DFT results

Crystal & Space group & System & Functional & Remark & Result \\
\hline
ordered Pb$_{3}$SnSe$_{1.5}$Te$_{2.5}$ & Amm2, No. 38 & (001)-plane biaxial strain: -1% & PBEsol & - & elastic strain energy 2.786 meV atom⁻¹; avg. in-plane stress (+ = tension) -1.456 GPa \\
Cs$_{4}$HfPbCl$_{12}$ & R$\bar{3}$m, No. 166 & - & PBE & doubtful & direction-averaged hole mass m$_{h}$ (harmonic mean) 2.261 m_0 \\